First-principles data

* Ba3O9Ti2Zr (space group P-3m1): r2SCAN (remark: has imaginary modes; without LO-TO splitting) maximum zone-center phonon frequency (no LO-TO splitting) 771 1/cm
* BrCa2H3 (space group P-3m1): r2SCAN (remark: without LO-TO splitting) maximum zone-center phonon frequency (no LO-TO splitting) 1085 1/cm